DFT results

[DFT-HSE06] MgSnAs2, (11-20) film, about 9 Å thick (on the ordered crystal's own axes), with P for the outermost As: electron affinity = 4.4 eV
[DFT-PBEsol] Al3 P1 Sb2(100) surface [Imm2], film thickness 10.5 Å: electron affinity = 4.5 eV